DFT results

wurtzite GaN (P6₃mc), silver at an interstitial site, defect charge of +1 / r²SCAN (remark: such values missed their lab check, which had only other elements) / initial-state Ga 2p core-level binding energy shift relative to the pristine crystal for an atom 1.1 Å from the defect center: 1.34 eV / Ga 2p core-electron binding energy shift ΔCEBE referenced to defect-free bulk (initial-state model, mean of 2 atoms at a distance of 3.0 Å from the defect centre): 0.69 eV / Ga 2p BE(defective) − BE(pristine), initial state only, 2-atom mean for the lower-valued of 2 kinds of site at 3.3 Å from the defect centre: 0.34 eV / initial-state Ga 2p core-level binding energy shift relative to the pristine crystal, averaged over 2 atoms at 3.3 Å from the defect center (higher value of 2 inequivalent site types at that distance): 0.68 eV / initial-state Ga 2p core-level binding energy shift relative to the pristine crystal for an atom 3.6 Å from the defect center: 0.75 eV